Calculated properties

Within DD-PBE0 on HSE06 geometries, the Pt-N pair (PtSi–NSi) in diamond cubic elemental silicon (charge 0, spin 1/2, about C1 symmetry, nucleus: Pt with 3 Si at 2.33 to 2.37 Å and 1 N at 2.48 Å, part of the defect and with the most spin) (remark: transition-metal guests' couplings missed their lab check; this charge is never the stable one; the orbital term is left out, and may be large) is found to have a b(¹⁹⁵Pt) (A_∥ = a_iso + 2b) of 248 MHz. A Pt dopant on a Ga site (PtGa) in indium gallium zinc oxide [P2/m] (Ga and Zn ordered in rows, charge 0, spin 1/2, about Cs symmetry, nucleus: Pt with 5 O at 2.02 to 2.18 Å, part of the defect and with the most spin) was studied in PBEsol on HSE06 geometries (remark: transition-metal guests' couplings missed their lab check; the orbital term is left out, and may be large), where its b(¹⁹⁵Pt) (A_∥ = a_iso + 2b) equals 225 MHz. Pt on Si's site in alpha-quartz SiO2 [P3221] (charge 0, spin 1, about C2 symmetry, nucleus: Pt with 4 O at 1.87 to 1.89 Å, part of the defect and with the most spin) was studied in PBEsol on HSE06 geometries (remark: transition-metal guests' couplings missed their lab check; the orbital term is left out, and may be large), where its b(¹⁹⁵Pt) (A_∥ = a_iso + 2b) equals 73.2 MHz. The Pt interstitial (Pt_i) in beta-trisilicon tetranitride (charge +1, spin 1/2, about Ci symmetry, nucleus: Pt with 6 N at 2.40 to 2.67 Å, part of the defect and with the most spin) was studied in HSE (remark: transition-metal guests' couplings missed their lab check; the orbital term is left out, and may be large), where its b(¹⁹⁵Pt) (A_∥ = a_iso + 2b) equals -274 MHz.